DFT results

When the Mn_Ni substitutional defect at the (111) twin boundary of MnP-type NiSi (0.88 solute atoms/nm²) is calculated with RPBE (remark: not checked against measurements; the functionals disagree on the sign), the most-stable-site segregation energy, bulk NiSi same-site reference, negative when bound is -0.08 eV.